{"formula": "HfZrBiP", "sg": "P63mc", "xc": "DFT-r2SCAN", "average Bader volume of Hf [Å^3]": 14.8, "average Bader volume of Zr [Å^3]": 15.1, "average Bader volume of Bi [Å^3]": 32.7, "average Bader volume of P [Å^3]": 23.9}
{"formula": "B2 Ga1 Ru5 Sc2", "sg": "P4/mbm", "xc": "DFT-r2SCAN", "average Bader volume of Sc [Å^3]": 9.7, "average Bader volume of Ru [Å^3]": 16.7, "average Bader volume of Ga [Å^3]": 12.3, "average Bader volume of B [Å^3]": 7.8}
{"formula": "Cr1 V6 W1", "sg": "Cmmm", "xc": "DFT-r2SCAN", "average Bader volume of V [Å^3]": 12.1, "average Bader volume of W [Å^3]": 20.6, "average Bader volume of Cr [Å^3]": 14.3}
{"formula": "In2 Mg3 Sr2", "sg": "C2/m", "xc": "DFT-r2SCAN", "average Bader volume of Sr [Å^3]": 23.0, "average Bader volume of Mg [Å^3]": 17.0, "average Bader volume of In [Å^3]": 55.5}
{"formula": "Al1 N1 Zr2", "sg": "R-3m", "xc": "DFT-r2SCAN", "average Bader volume of Zr [Å^3]": 14.6, "average Bader volume of Al [Å^3]": 24.3, "average Bader volume of N [Å^3]": 12.2}
{"formula": "Ca(OH)Cl·4H2O", "sg": "P-1", "xc": "r²SCAN+rVV10", "average Bader volume of Ca [Å^3]": 11.8, "average Bader volume of O [Å^3]": 15.6, "average Bader volume of H [Å^3]": 2.0, "average Bader volume of Cl [Å^3]": 33.8}
{"formula": "C8H9ClO2", "sg": "Pnma", "xc": "r²SCAN+rVV10", "average Bader volume of C [Å^3]": 9.4, "average Bader volume of H [Å^3]": 6.1, "average Bader volume of O [Å^3]": 14.1, "average Bader volume of Cl [Å^3]": 28.9}
{"formula": "Ag2 F5 In1", "sg": "Pnma", "xc": "DFT-r2SCAN", "average Bader volume of Ag [Å^3]": 17.5, "average Bader volume of In [Å^3]": 10.8, "average Bader volume of F [Å^3]": 12.2}
{"formula": "Hf1 Ni1 Pd1 Zn1", "sg": "F-43m", "xc": "DFT-r2SCAN", "average Bader volume of Hf [Å^3]": 12.8, "average Bader volume of Ni [Å^3]": 15.0, "average Bader volume of Pd [Å^3]": 18.8, "average Bader volume of Zn [Å^3]": 13.0}
{"formula": "Cs1 Na3 O4 Pb1", "sg": "P-1", "xc": "DFT-r2SCAN", "average Bader volume of Cs [Å^3]": 33.7, "average Bader volume of Na [Å^3]": 9.2, "average Bader volume of Pb [Å^3]": 19.4, "average Bader volume of O [Å^3]": 20.4}
{"formula": "B6 Co2 La5", "sg": "R-3m", "xc": "DFT-r2SCAN", "average Bader volume of La [Å^3]": 27.7, "average Bader volume of Co [Å^3]": 16.0, "average Bader volume of B [Å^3]": 8.5}
{"formula": "PuF3", "sg": "P63/mmc", "xc": "r²SCAN+U", "average Bader volume of Pu [Å^3]": 16.6, "average Bader volume of F [Å^3]": 11.9}